Calculated properties

| Compound | Case | Theory | Remark | Change in adsorption energy from the clean surface (positive if weaker) [eV] |
|---|---|---|---|---|
| CHOH on Cp-precovered Rh(111) (1.3 Cp/nm²) | 1.57 nm² cell | optB88-vdW//rev-vdW-DF2 | the same calculation in rev-vdW-DF2 missed its lab check on clean surfaces; the clean surface's cell may differ in width | -0.01 |
| atomic N adsorbed on Ru(0001) precovered with 1.3 cod per nm² | 1.59 nm² cell, cod: 1,5-cyclooctadiene | RPBE//rev-vdW-DF2 | the same calculation in rev-vdW-DF2 missed its lab check on clean surfaces; the clean surface's cell may differ in width | 0.06 |
| Mo((CH3)3CN)2Cl2 adsorbed on Mo(110) precovered with 11.4 H per nm² | 1.75 nm² cell | optB88-vdW//rev-vdW-DF2 | the same calculation in rev-vdW-DF2 missed its lab check on clean surfaces; an adsorbed state may be short-lived; it may split as it lands | 1.29 |
| Ni(iPr-amd)2 adsorbed on Al/Ni-terminated NiAl(110) precovered with 4.9 C2H5 per nm² | 1.64 nm² cell, iPr-amd: N,N'-diisopropylacetamidinate | optB88-vdW//rev-vdW-DF2 | the same calculation in rev-vdW-DF2 missed its lab check on clean surfaces; it binds differently on the clean surface | 1.02 |
| SiH2I2 adsorbed on Si-terminated Mo3Si(110) precovered with 7.4 Br per nm² | 1.35 nm² cell | RPBE//rev-vdW-DF2 | the same calculation in rev-vdW-DF2 missed its lab check on clean surfaces; an adsorbed state may be short-lived; it may split as it lands; it binds differently on the clean surface | 1.20 |
| BH3 adsorbed on Ir(211) already carrying 14.6 F adatoms per square nanometre | 1.09 nm² cell | optB88-vdW//rev-vdW-DF2 | the same calculation in rev-vdW-DF2 missed its lab check on clean surfaces; the layer rearranges into a higher form than its reference, and a lower one may exist; an adsorbed state may be short-lived; the layer has a lower arrangement that the search missed | 0.77 |
| TiCl4 adsorbed on Al-terminated Al3Ti(110) precovered with 5.7 C2H5 per nm² | 1.4 nm² cell | r2SCAN+rVV10//rev-vdW-DF2 | the same calculation in rev-vdW-DF2 missed its lab check on clean surfaces; it binds differently on the clean surface | 2.08 |
| Al(C2H5)3 adsorbed on Al-terminated RuAl(100) precovered with 2.5 Me-amd per nm² | 1.61 nm² cell, Me-amd: N,N'-dimethylacetamidinate | rev-vdW-DF2 | this method missed its lab check on clean surfaces; the clean surface's cell may differ in width | 0.71 |
| Si2H6* on Ni/Si-terminated NiSi(111) precovered with 1.7 CH2CHCH2/nm² | 1.16 nm² cell | optB88-vdW//rev-vdW-DF2 | the same calculation in rev-vdW-DF2 missed its lab check on clean surfaces; an adsorbed state may be short-lived; it may split as it lands; it binds differently on the clean surface | -0.26 |
| HCl adsorbed on Si-terminated PtSi(011) (b < a < c) precovered with 7.6 Pt nm⁻² | 1.58 nm² cell | optB88-vdW//rev-vdW-DF2 | the same calculation in rev-vdW-DF2 missed its lab check on clean surfaces; an adsorbed state may be short-lived; the layer has a lower arrangement that the search missed; it binds differently on the clean surface | -0.11 |
| SiH2I2 adsorbed on Si-terminated IrSi(011) (axes b < a < c) precovered with 2.5 CH2CHCH2 per nm² | 1.57 nm² cell | rev-vdW-DF2 | this method missed its lab check on clean surfaces; it may split as it lands; an adsorbed state may be short-lived; it binds differently on the clean surface | 0.29 |
| SiCl4 on Si-terminated CoSi2(111) with 1.3 iPr-amd nm⁻² preadsorbed | 1.49 nm² cell, iPr-amd: N,N'-diisopropylacetamidinate | RPBE//rev-vdW-DF2 | the same calculation in rev-vdW-DF2 missed its lab check on clean surfaces; the clean surface's cell may differ in width | 0.05 |